DFT results

With rev-vdW-DF2, we obtain for cyclo[C(O)CH2CH2CHCHCH2CH2CH] adsorbed on Pt(111) a shortest adsorbate-to-substrate O–Pt bond distance of 2.12 Å, a shortest adsorbate-to-substrate C–Pt bond distance of 2.11 Å, an O–C bond distance in the adsorbate of 1.26 Å and a d_max(C-C) within the adsorbate of 1.55 Å.